{"compound": "PdHgRh2O6 (palladium mercury rhodium oxide)", "space_group": "Cmmm", "system": "N substituting for O (2-fold site), site fraction 1/18", "method": "r2SCAN", "a [Å]": 7.168, "b [Å]": 10.51, "c-axis length [Å]": 3.070, "mean dopant-site bond length (CN = 2) [Å]": 1.772, "change in cell volume per atom [%]": 0.306}
{"compound": "intermetallic FeIr3Ag2Rh10", "space_group": "Pmm2", "system": "pair in the far arrangement", "method": "PBEsol", "remark": "doubtful", "total spin magnetic moment of the cell [μB]": 3.631}
{"compound": "intermetallic MnFeIr4Ga8", "space_group": "C2/m", "method": "r2SCAN", "remark": "doubtful: the reference from which the result counts may be unsound", "ΔH_mix relative to MnIr2Ga4 (R-3m) and FeIr2Ga4 (R-3m) [meV atom⁻¹]": 0.877}
{"compound": "PbTe2 (lead telluride)", "space_group": "I4/mcm", "system": "(1 0 0) facet, 6.9 Å thin film", "method": "HSE06", "remark": "doubtful", "theoretical direct gap Eg,dir [eV]": 0.652}
{"compound": "Nb2Mo", "space_group": "I4/mmm", "system": "(001) surface, 9.7 Å film", "method": "r2SCAN", "surface formation energy [J/m^2]": 2.69}
{"compound": "Mn2Co2SiGe", "space_group": "P-6m2", "system": "(11-20) facet, 6.0 Å thin film", "method": "SevenNet-0 (machine-learned potential)", "surface formation energy [J/m^2]": 1.74}
{"compound": "MnPt5P", "space_group": "P4/mmm", "system": "Au substituting for Pt (11-fold site), 1 in 20", "method": "r²SCAN+rVV10", "remark": "doubtful", "total spin magnetic moment of the cell [μB]": 19.12}
{"compound": "Hf3VO8 (hafnium vanadium oxide)", "space_group": "C2/m", "system": "neutral O vacancy defect (site 3 of 3), 36-atom simulation cell, with respect to the elemental phases", "method": "r²SCAN+rVV10", "remark": "doubtful: it includes the strain energy of another functional's geometry", "ΔEf [eV]": 4.95}
{"compound": "Ba2RuO2Se2", "space_group": "C2/m", "system": "(0 1 0) facet, 4.0 Å thin film", "method": "HSE06", "electron affinity (EA) [eV]": 2.86}
{"compound": "intermetallic SrMgZn", "system": "film, in (001) orientation,, thickness ≈ 8 Å, indices referred to the ordered cell, Ba substituted for the outermost Sr", "method": "PBEsol", "theoretical energy band gap [eV]": 0.00}
{"compound": "Mg5Sb (magnesium antimonide)", "space_group": "Cmmm", "system": "(1 0 0) facet, 4.4 Å thin film", "method": "r²SCAN+D3(BJ)", "surface formation energy [J/m^2]": 0.81}
{"compound": "MgLaNi2As2 (magnesium lanthanum nickel arsenide)", "space_group": "P-3m1", "method": "SevenNet-l3i5 (machine-learned potential)", "single-crystal elastic constant C44 [GPa]": 42.50, "Poisson's ratio (Hill)": 0.332, "longitudinal sound speed in the polycrystalline material [km s⁻¹]": 4.559, "vt (polycrystal) [km s⁻¹]": 2.289, "θD^el [K]": 294.1}
{"compound": "ordered Ge0.4Si0.6", "space_group": "C2/c", "system": "(1 0 0) facet, 8.7 Å thick hydrogen-passivated film", "method": "LAK", "valence band maximum below the vacuum level [eV]": 5.24}
{"compound": "InSb3S2Te4", "space_group": "P1", "system": "2D sheet, number of layers: 1", "method": "HISS", "theoretical energy band gap [eV]": 1.17}
{"compound": "intermetallic AuInSn", "space_group": "F-43m", "system": "(1 1 0) facet, 9.3 Å thin film", "method": "HSE06", "electronic DOS in a window of about ±0.2 eV centered on the Fermi energy [states/eV per atom]": 0.262}
{"compound": "LiCaAs", "space_group": "P4/nmm", "system": "neutral As-on-Li antisite, 24-atom cell", "method": "LDA", "theoretical widest band gap in the vicinity of the Fermi level [eV]": 0.543, "theoretical energy of the lowest unoccupied state relative to the highest occupied state [eV]": 0.543}